r²SCAN gives Mg6CdZnO8 in P4/mmm a largest phonon frequency in the Brillouin zone of 708 1/cm, a maximum ωLO(Γ) of 708 1/cm, an average phonon frequency of 345 1/cm, a Debye temperature θD from the average phonon frequency of 663 K, a widest gap in the phonon density of states of 8 1/cm and a zero-point energy of 64.2 meV/atom. r²SCAN predicts that BaIn2(P2O7)2 in C2/c has a largest phonon frequency in the Brillouin zone of 1243 1/cm, a maximum ωLO(Γ) of 1243 1/cm, an average phonon frequency of 487 1/cm, a Debye temperature θD from the average phonon frequency of 934 K, a widest gap in the phonon density of states of 176 1/cm and a zero-point energy of 90.6 meV/atom. r2SCAN+rVV10 predicts that BaDyCuTe3 in Cmcm has a largest phonon frequency in the Brillouin zone of 173 1/cm, a maximum ωLO(Γ) of 173 1/cm, an average phonon frequency of 98 1/cm, a Debye temperature θD from the average phonon frequency of 188 K, a widest gap in the phonon density of states of 0 1/cm and a zero-point energy of 18.2 meV/atom. r²SCAN predicts that Rb3PO4 in Pnma has a largest phonon frequency in the Brillouin zone of 1053 1/cm, a maximum ωLO(Γ) of 1053 1/cm, an average phonon frequency of 332 1/cm, a Debye temperature θD from the average phonon frequency of 638 K, a widest gap in the phonon density of states of 340 1/cm and a zero-point energy of 61.8 meV/atom. r2SCAN+U predicts that AlWO4 in P2_1/c has a largest phonon frequency in the Brillouin zone of 887 1/cm, an average phonon frequency of 427 1/cm, a Debye temperature θD from the average phonon frequency of 818 K, a widest gap in the phonon density of states of 44 1/cm, a zero-point energy of 79.3 meV/atom and a heat capacity per unit mass at constant volume and 298 K of 0.381 J g⁻¹ K⁻¹. r2SCAN+rVV10 gives Si2Te in Cmcm (remark: may be too low, without LO-TO splitting) a largest phonon frequency in the Brillouin zone of 495 1/cm. r²SCAN gives RbDy(SO4)2 in Pnna a largest phonon frequency in the Brillouin zone of 1225 1/cm, a maximum ωLO(Γ) of 1225 1/cm, an average phonon frequency of 477 1/cm, a Debye temperature θD from the average phonon frequency of 915 K, a widest gap in the phonon density of states of 322 1/cm and a zero-point energy of 88.7 meV/atom. r²SCAN predicts that Tb2S3 in Pnma has a largest phonon frequency in the Brillouin zone of 342 1/cm, an average phonon frequency of 188 1/cm, a Debye temperature θD from the average phonon frequency of 360 K, a widest gap in the phonon density of states of 7 1/cm, a zero-point energy of 34.9 meV/atom and a heat capacity per unit mass at constant volume and 298 K of 0.278 J g⁻¹ K⁻¹. r²SCAN predicts that Mg2SnO4 in Pbam has a largest phonon frequency in the Brillouin zone of 734 1/cm, a maximum ωLO(Γ) of 734 1/cm, an average phonon frequency of 381 1/cm, a Debye temperature θD from the average phonon frequency of 731 K, a widest gap in the phonon density of states of 0 1/cm and a zero-point energy of 70.9 meV/atom. r2SCAN+U predicts that TlCoF3 in Pm-3m (remark: may be too low, without LO-TO splitting) has a largest phonon frequency in the Brillouin zone of 485 1/cm. r2SCAN+rVV10 predicts that PdS2O6F2 in P-3 has a largest phonon frequency in the Brillouin zone of 1312 1/cm, a maximum ωLO(Γ) of 1312 1/cm, an average phonon frequency of 484 1/cm, a Debye temperature θD from the average phonon frequency of 928 K, a widest gap in the phonon density of states of 209 1/cm and a zero-point energy of 90.0 meV/atom. r²SCAN predicts that K3B6O10Cl in R3m has a largest phonon frequency in the Brillouin zone of 1468 1/cm, a maximum ωLO(Γ) of 1439 1/cm, an average phonon frequency of 583 1/cm, a Debye temperature θD from the average phonon frequency of 1119 K, a widest gap in the phonon density of states of 118 1/cm and a zero-point energy of 108.5 meV/atom. r2SCAN+rVV10 predicts that HfP2O6F2 in P-3m1 has a largest phonon frequency in the Brillouin zone of 1316 1/cm, a maximum ωLO(Γ) of 1298 1/cm, an average phonon frequency of 484 1/cm, a Debye temperature θD from the average phonon frequency of 929 K, a widest gap in the phonon density of states of 291 1/cm and a zero-point energy of 90.1 meV/atom. r2SCAN+U predicts that MnSe2O5 in Pbcn has a largest phonon frequency in the Brillouin zone of 895 1/cm, an average phonon frequency of 340 1/cm, a Debye temperature θD from the average phonon frequency of 653 K, a widest gap in the phonon density of states of 132 1/cm, a zero-point energy of 63.3 meV/atom and a heat capacity per unit mass at constant volume and 298 K of 0.529 J g⁻¹ K⁻¹. r²SCAN predicts that Ag3Sb in Pmmn has a largest phonon frequency in the Brillouin zone of 141 1/cm, an average phonon frequency of 82 1/cm, a Debye temperature θD from the average phonon frequency of 158 K, a widest gap in the phonon density of states of 0 1/cm, a zero-point energy of 15.3 meV/atom and a heat capacity per unit mass at constant volume and 298 K of 0.221 J g⁻¹ K⁻¹. r2SCAN+rVV10 gives Ge2SbSe3 in P21/m a largest phonon frequency in the Brillouin zone of 260 1/cm, an average phonon frequency of 128 1/cm, a Debye temperature θD from the average phonon frequency of 246 K, a widest gap in the phonon density of states of 0 1/cm, a zero-point energy of 23.8 meV/atom and a heat capacity per unit mass at constant volume and 298 K of 0.285 J g⁻¹ K⁻¹. r2SCAN+rVV10 gives CuScGeTe3 in Cmcm (remark: has imaginary modes; may be too low, without LO-TO splitting) a largest phonon frequency in the Brillouin zone of 245 1/cm. r²SCAN predicts that Ti3SiO in Cmcm has a largest phonon frequency in the Brillouin zone of 534 1/cm, an average phonon frequency of 308 1/cm, a Debye temperature θD from the average phonon frequency of 591 K, a widest gap in the phonon density of states of 33 1/cm, a zero-point energy of 57.3 meV/atom and a heat capacity per unit mass at constant volume and 298 K of 0.548 J g⁻¹ K⁻¹. r²SCAN predicts that MgRuO4 in P2/c (remark: may be too low, without LO-TO splitting) has a largest phonon frequency in the Brillouin zone of 853 1/cm. r2SCAN+rVV10 predicts that Cr2S2IBr in Pmm2 has a largest phonon frequency in the Brillouin zone of 369 1/cm, an average phonon frequency of 204 1/cm, a Debye temperature θD from the average phonon frequency of 391 K, a widest gap in the phonon density of states of 16 1/cm, a zero-point energy of 37.9 meV/atom and a heat capacity per unit mass at constant volume and 298 K of 0.363 J g⁻¹ K⁻¹. r2SCAN+rVV10 predicts that C4H7ON in P-1 has a largest phonon frequency in the Brillouin zone of 3315 1/cm, a maximum ωLO(Γ) of 3315 1/cm, an average phonon frequency of 1267 1/cm, a Debye temperature θD from the average phonon frequency of 2431 K, a widest gap in the phonon density of states of 1293 1/cm and a zero-point energy of 235.7 meV/atom. r²SCAN predicts that CaRuO3 in P6322 (remark: has imaginary modes; may be too low, without LO-TO splitting) has a largest phonon frequency in the Brillouin zone of 682 1/cm. r²SCAN gives Ag2CuP2O7 in C2/c a largest phonon frequency in the Brillouin zone of 1179 1/cm, a maximum ωLO(Γ) of 1167 1/cm, an average phonon frequency of 429 1/cm, a Debye temperature θD from the average phonon frequency of 822 K, a widest gap in the phonon density of states of 121 1/cm and a zero-point energy of 79.7 meV/atom. r2SCAN+rVV10 predicts that AgAl5Se8 in P-42m has a largest phonon frequency in the Brillouin zone of 430 1/cm, a maximum ωLO(Γ) of 430 1/cm, an average phonon frequency of 201 1/cm, a Debye temperature θD from the average phonon frequency of 385 K, a widest gap in the phonon density of states of 67 1/cm and a zero-point energy of 37.3 meV/atom. r2SCAN+rVV10 gives TlAgI2 in I4/mcm a largest phonon frequency in the Brillouin zone of 133 1/cm, an average phonon frequency of 62 1/cm, a Debye temperature θD from the average phonon frequency of 119 K, a widest gap in the phonon density of states of 0 1/cm, a zero-point energy of 11.5 meV/atom and a heat capacity per unit mass at constant volume and 298 K of 0.175 J g⁻¹ K⁻¹. r²SCAN predicts that L10 NiCu has a largest phonon frequency in the Brillouin zone of 293 1/cm, an average phonon frequency of 193 1/cm, a Debye temperature θD from the average phonon frequency of 370 K, a widest gap in the phonon density of states of 0 1/cm, a zero-point energy of 35.9 meV/atom and a heat capacity per unit mass at constant volume and 298 K of 0.378 J g⁻¹ K⁻¹. r²SCAN gives Au2Al in Pnma a largest phonon frequency in the Brillouin zone of 307 1/cm, an average phonon frequency of 127 1/cm, a Debye temperature θD from the average phonon frequency of 243 K, a widest gap in the phonon density of states of 13 1/cm, a zero-point energy of 23.6 meV/atom and a heat capacity per unit mass at constant volume and 298 K of 0.170 J g⁻¹ K⁻¹. r2SCAN+rVV10 predicts that BaIn2Te2Se2 in Cccm has a largest phonon frequency in the Brillouin zone of 225 1/cm, an average phonon frequency of 110 1/cm, a Debye temperature θD from the average phonon frequency of 211 K, a widest gap in the phonon density of states of 15 1/cm, a zero-point energy of 20.4 meV/atom and a heat capacity per unit mass at constant volume and 298 K of 0.217 J g⁻¹ K⁻¹. r2SCAN+rVV10 gives Hg5SeS4 in P3m1 (remark: may be too low, without LO-TO splitting) a largest phonon frequency in the Brillouin zone of 285 1/cm. r²SCAN predicts that Ca3InP3 in Pnma has a largest phonon frequency in the Brillouin zone of 338 1/cm, a maximum ωLO(Γ) of 338 1/cm, an average phonon frequency of 188 1/cm, a Debye temperature θD from the average phonon frequency of 362 K, a widest gap in the phonon density of states of 0 1/cm and a zero-point energy of 35.1 meV/atom. r2SCAN+U predicts that Ca2Ni3O8 in C2/m has a largest phonon frequency in the Brillouin zone of 725 1/cm, a maximum ωLO(Γ) of 725 1/cm, an average phonon frequency of 415 1/cm, a Debye temperature θD from the average phonon frequency of 797 K, a widest gap in the phonon density of states of 0 1/cm and a zero-point energy of 77.3 meV/atom. r2SCAN+U gives V2(SO4)3 in C2/c a largest phonon frequency in the Brillouin zone of 1377 1/cm, an average phonon frequency of 522 1/cm, a Debye temperature θD from the average phonon frequency of 1001 K, a widest gap in the phonon density of states of 119 1/cm, a zero-point energy of 97.0 meV/atom and a heat capacity per unit mass at constant volume and 298 K of 0.685 J g⁻¹ K⁻¹.